Within PBEsol, the band of the bend of H bonded to two Si (one mode per cell) at the reacting site after the step SiH2Cl* → SiH* + HCl(g) (at two bonded surface atoms (Si-SiH2Cl and Si-H)) on H/Si(110) (H-capped everywhere but the reacting site) (1.3 nm² cell) (remark: not checked against measurements; the product may have lower forms; rough, from few k-points) is found to have an in-plane IR intensity per cell (x + y) of 1000 km/mol.

The band of the bend of OH bonded to Si (mixed with the Si-O stretch of OH bonded to Si; motion of the slab's own bonds; the 2nd highest in wavenumber of 3 such; one mode per cell) at the reacting site before the step O-H* + SiMe3Cl → O-SiMe3* + HCl on amorphous SiO2 with 4.1 OH per nm² (1.5 nm² cell) was studied in rev-vdW-DF2 (remark: not checked against measurements; one small patch, and a learned potential made the glass), where its absolute IR intensity A per cell (E-field perpendicular to the surface) equals 8.4 km/mol.